- V_O near the a-La₂O₃/a-SiO₂ interface, mixed La/Si coordination (2 La, 1 Si), 0.1 Å inside a-SiO₂ from interface 2: HISS (remark: one site in one model; a nearby site is lower; a lower state of another sort isn't counted; includes a wider rearrangement of the stack; not converged with the cell's size; the same calculation in HSE06 missed its lab check) (+2/0) charge transition level above the VBM of amorphous La₂O₃ 3.70 eV
- V_O + 2 F near the a-La₂O₃/a-HfO₂ interface, within non-crystalline HfO₂, 0.5 Å from interface no. 1: TASK (remark: one site in one model; a metastable level in HSE06; includes a wider rearrangement of the stack; involves a charge at which the stack's own anions bond to each other; its depth differs with its charge; the same calculation in HSE06 missed its lab check) (+2/+1) charge transition level above the VBM of amorphous La₂O₃ 1.09 eV